{"compound": "indium aluminum nitride (InAl3N4)", "space_group": "Cm, #8", "system": "(001)-oriented surface, terminated by In over N, from the bulk band edges", "method": "HSE", "E_vac − E_VBM [eV]": 4.81}